First-principles data

## Ba3H4Cl [P-31m]
r²SCAN+rVV10 results
net magnetic moment μ: 0.00 μB per atom

## orthorhombic CsCu(BF4)F2 [Cmcm]
DFT-r2SCAN results
remark: the magnetic order is undecided
net magnetic moment μ: 0.11 μB per atom

## CaMgPoTe [I212121]
HSEsol results
net magnetic moment μ: 0.00 μB per atom

## Sc3AlO6 [R-3]
r²SCANh results
net magnetic moment μ: 0.00 μB per atom